Computed values

Formula	System	Method	Remark	Energy barrier from the adsorbed reactants to the transition state [eV]	TS energy relative to isolated reactants [eV]	Reverse barrier from the adsorbed products [eV]	Overall E_a (max. rise from any state to a later one, incl. desorption) [eV]
amorphous SiO2 terminated with free OH groups at 1.4 per nm²	etch step (*O)SiF3 + HCl(g) → *OH + SiClF3(g) (HCl breaking the last Si-O back bond; once the site has reacted with 2 HF), at the Si that starts bonded to F at 1.56, F at 1.57, F at 1.58 and O at 1.59 Å, whose 1.59 Å bond breaks, 1.45 nm² cell	HSE06-D3(BJ)//r2SCAN+rVV10 with a CCSD(T) cluster correction	r2SCAN+rVV10 missed its lab check on barriers; one patch of a glass that a learned potential made; one site of one small amorphous model; the surface is metastable, as it has a lower form	1.55	1.33	1.07	1.55